First-principles data

Task: estimate the MEAM (force field) result for Pt3Ni5(110) surface (space group P4/mmm) (7.5-Å-thick slab).
Answer: specific surface energy 1.97 J/m^2

Task: estimate the HSE06 hybrid DFT result for the (001) surface of YScIr (space group Pnma) (12.8 Å film) (remark: doubtful: it includes the strain energy of another functional's geometry).
Answer: specific surface energy 1.19 J/m^2

Task: estimate the HSE06 hybrid DFT result for SrIrIn2(001) surface (space group Cmcm) (12.1-Å-thick slab) (remark: doubtful: it includes the strain energy of another functional's geometry).
Answer: specific surface energy 0.92 J/m^2

Q: What does HSE06 hybrid DFT give for the (001) surface of Y2Se3 (space group Fddd) (6.0 Å film)?
A: The specific surface energy is 0.52 J/m^2.

Task: estimate the r2SCAN+SOC result for FrGaP(100) surface (space group Immm) (5.8-Å-thick slab) (remark: doubtful: it includes the strain energy of another functional's geometry).
Answer: specific surface energy 0.64 J/m^2

Task: estimate the DFT (PBEsol) result for Zr2Si(10-10) surface (space group P-62m) (19.0-Å-thick slab).
Answer: specific surface energy 2.13 J/m^2

Q: What does DFT (PBEsol) give for Sr2TaN3(001) surface (space group C2/c) (18.7-Å-thick slab)?
A: The specific surface energy is 0.94 J/m^2.

Q: What does optB88-vdW give for the (110) surface of La4YIn5 (space group P4/mmm) (10.8 Å film) (remark: doubtful: it includes the strain energy of another functional's geometry)?
A: The specific surface energy is 0.92 J/m^2.